Crystal & Symmetry & Case & Method & Remark & Vertical luminescence energy for valence-band hole capture, initial defect charge -1 [eV] \\
\hline
monoclinic HfO2 & P21/c & interstitial Ti, net spin 0 μB at charge 0 and 1 μB at charge -1 & HISS & the spin is unsure; a lower electronic state was found; the host also self-traps holes; such values missed their lab check & 4.99 \\